Simulation summary

rVV10 predicts that a 2D sheet of PH4I in P4/nmm (3 layers) has a conduction band minimum below the vacuum level of 3.77 eV. DFT-HSE06 predicts that a neutral Ge vacancy (site 1 of 2) in Ir4LaSrGe4 in P4/mmm (30-atom cell, from the pure elements) (remark: doubtful: it includes the strain energy of another functional's geometry) has a formation enthalpy of 3.09 eV.